Simulation summary

| compound | symmetry | system | measured | method | result |
|---|---|---|---|---|---|
| β-MoAg₂O₄ | - | (210)-oriented surface | - | r2SCAN meta-GGA | surface energy σ 0.48 J/m² |
| PbTi₃C₂ | P6₃/mmc | - | - | r2SCAN meta-GGA | mass density 7.58 g/cc; formation energy with respect to competing phases -17 meV/atom; cohesive energy per atom 6.16 eV atom⁻¹; density of states at the Fermi level 0.34 per eV per atom |
| BiLaSr | I4/mmm | - | - | r2SCAN+rVV10 | V/N 36.1 A^3/atom |
| Na₂GeSe₃ | P2₁/c | - | - | AMSET without the carriers' screening of phonons (r2SCAN's bands fitted to HSE06's, with spin-orbit coupling) | AMSET hole drift mobility at T = 600 K 3 cm2/V·s; AMSET-calculated p-type power factor maximized over carrier concentration at 600 K 1.2 μW/(cm K²); p-type Seebeck coefficient S (10¹⁹ cm⁻³, 600 K, AMSET) 360 μV K⁻¹; peak p-type ZT at 600 K with an assumed lattice thermal conductivity 0.07; hole mobility μh at 600 K along the second-highest-mobility axis (AMSET) 2 cm2/V·s; polar optical phonon scattering rate of holes in the pure crystal at 600 K 519.3 per ps |
| Hf2AlC MAX phase | P63/mmc | - | density = 9.94 g/cm³ (theoretical density from lattice parameters) | r2SCAN+rVV10 | mass density 10.00 g/cc; formation energy with respect to competing phases 28 meV/atom; cohesive energy per atom 7.02 eV atom⁻¹; density of states at the Fermi level 0.27 per eV per atom |
| Na2Au3Sn5 | Cmc21 | - | - | r2SCAN meta-GGA | bulk elastic modulus 59 GPa |
| AuPd₂Ti₂ | Cmcm | (110)-oriented surface | - | r2SCAN meta-GGA | surface energy σ 1.81 J/m² |
| Ag₂SiO₃ | P2₁2₁2₁ | - | - | r2SCAN meta-GGA | maximum over directions of the r2SCAN lattice thermal conductivity (LTC) at 300 K 1.98 W m-1 K-1 |